Calculated properties

Calculations on the band of the antisymmetric stretch of H bonded to Ge and Si (one mode per cell) at the reacting site after the step GeH3* → GeH* + H2(g) (at two bonded surface atoms (Si-GeH3 and Si-H)) on otherwise H-terminated Si(110) (A_cell = 1.3 nm²) with PBEsol (remark: not checked against measurements; the product may have lower forms; rough, from few k-points) yield a total in-plane IR intensity per cell (both components added) of 860 km/mol. With rev-vdW-DF2, we obtain for Ta substituting for one Co atom at a depth of 0.7 Å in Si-terminated CoSi₂(111) a Δz of Ta from the topmost clean-surface atoms (positive outward) of -0.28 Å, a Ta off-centering distance of 0.40 Å, a closest tantalum–silicon contact distance of 2.59 Å, a Ta Bader charge of 0.85 e and a Δr_max (host atoms) of 0.58 Å. With ωB97M-V/SMD//B3LYP-D4 with no outer waters, we obtain for the displacement of H₂O from [Y(H₂O)₈]³⁺ by NH₂OH to form [Y(NH₂OH)(H₂O)₇]³⁺ in aqueous solution (ligand, in any protonation state: hydroxylamine) (remark: this method missed its lab check; the method's mean absolute error on like measurements is 8.1 log units) a log K for binding at 25 °C of 0.1 and a ΔrG° at 25 °C of -0.8 kJ mol⁻¹. Calculations on the reaction O-H* + MoO2Cl2 → O-MoO2Cl* + HCl at a full inhibitor layer of (dimethylamino)trimethylsilane (bound by SiMe3(NMe2) + H* → SiC3H9* + C2H7N; 2.0 per nm²) on β-Si₃N₄(0001) with 6.0 × 10¹⁴ cm⁻² OH and 6.0 × 10¹⁴ cm⁻² NH (cell footprint 1.50 nm², gas pressure set to 10 Pa) with transition-state theory on rev-vdW-DF2//r2SCAN+rVV10 (remark: not checked against measurements; from a constrained structure, not a true saddle; the slab has a lower form; with estimated vibrations) yield an Arrhenius activation energy for reaction from the adsorbed state (400 °C) of 1.20 eV, a log10(k/s⁻¹) from the adsorbed state at 400 °C of 3.3 and a decadic logarithm of the reaction probability per incident molecule at 400 °C of -12.0. Calculations on an O vacancy occupied by two H in amorphous In-Ga-Zn oxide with In:Ga:Zn = 5:1:3 (site-averaged) with HISS + transition-state theory with r2SCAN prefactors (remark: a learned potential made the glass; not checked against measurements; a larger cell would probably lower r2SCAN's barrier at most sites) yield a log10 of the lowest-barrier hop rate per second, two H on metals → one H on metal + hydroxyl, charge 0, 100 °C of -6.2, a log10 of the lowest-barrier hop rate per second, two H on metals → one H on metal + hydroxyl, charge 0, 250 °C of -0.7 and a log10 of the lowest-barrier hop rate per second, two H on metals → one H on metal + hydroxyl, charge 0, 400 °C of 2.4. Calculations on the intermediate in the aqueous cleavage of the Si-C bond of SiF3-CH3 (a cluster model of a low-k organosilicate) by HF (4 further explicit waters, etchant at 1 mol/L, associative path; at this point: adduct) with ωB97M-V/SMD//B3LYP-D4 yield a Wiberg bond index of the Si–C bond to the leaving group of 0.79, a partial charge on the central Si from IAO population analysis of 1.95 e and a net atomic charge of the leaving C from IAO population analysis of -0.94 e. With r2SCAN, we obtain for an In atom (bonded to 6 O; 3.99 Å from the defect) at an O vacancy holding one H (charge +1; as H on metal; the missing O was bonded to 3 In; nearest metals In at 2.0 Å, In at 2.3 Å, In at 2.4 Å, In at 3.1 Å and In at 3.6 Å) in amorphous indium gallium zinc oxide with an atomic ratio of In:Ga:Zn = 10:1:1 (remark: such values missed their lab check, which had only other elements; a learned potential made the glass) a ¹¹⁵In C_Q of 134 MHz and a quadrupolar asymmetry parameter ηQ of 0.47. Calculations on the reactant complex of the gas-phase ligand exchange TaF5 + AlH(CH3)2 → TaHF4 + Al(CH3)2F (singlet) with ωB97X-D3(BJ) yield a d(Al–F) for the bond formed by the reaction of 1.81 Å and an Al–F Mayer BO (bond made in the reaction) of 0.57. Calculations on the point defect Ni(Hf) in monoclinic HfO₂ [P2₁/c] (total magnetic moment 2 μB for q = +2 and 1 μB for q = +1) with HISS (remark: the same atoms are lower as another defect; such values missed their lab check) yield a vertical optical emission energy, conduction band to defect, charge +2 before capture of 4.41 eV. With ωB97X-D3(BJ), we obtain for gaseous BCl3(AsH3) (name: (arsine)trichloroboron) a vibrational zero-point energy of 0.905 eV, a lowest harmonic vibrational frequency of 109 cm^-1 and an ω_max (harmonic) of 2377 cm^-1. With DD-RSH-CAM, we obtain for interstitial As in ferroelectric LiNbO3 [R3c] (remark: a lower state may be missing; the guest may have taken a host atom's site; this method missed its lab check on levels) a ZPL position for hole capture by a center of charge +2 of 4.99 eV, an E_rel (h⁺ capture at q = +2) of 0.78 eV, an average phonon energy ⟨ħω⟩ for hole trapping at a defect of charge +2 of 100 meV, a Huang–Rhys factor S (lower bound, hole capture, q = +2) of 7.8, a classical NMP hole-capture barrier (initial charge state +2) of 5.67 eV and an emission peak energy for radiative hole capture in charge state +2 of 4.21 eV. Calculations on wurtzite GaN with Li on 12.5% of the cation sites and Nb on 12.5% of the cation sites (stress-free, one quasi-random Ga36Li6Nb6N48 cell) with r2SCAN+rVV10 yield a volume per cation site of 23.24 Å3, a lattice parameter ratio c/a of 1.569 and a u_avg (wurtzite internal parameter) of 0.3933.